Simulation summary

According to r2SCAN on r2SCAN+rVV10 geometries, a vacuum-separated Hf₀.₅Zr₀.₅O₂ (001) slab containing 2 cation planes and constructed from the antipolar orthorhombic structure (space group Pbca) (Miller indices referred to a 10.0 × 5.2 × 5.1 Å cell, alternating Hf and Zr planes, clean surface) (remark: not checked against measurements; the film left that phase as it relaxed, and what it became depends on the search) has a surface excess energy per unit area relative to the parent crystal, averaged over both sides of 1.272 J/m2, an excess energy over the monoclinic bulk crystal (space group P21/c) of 1083.6 meV per cation and an absolute value of the vacuum-level discontinuity across the film of 0.00 eV.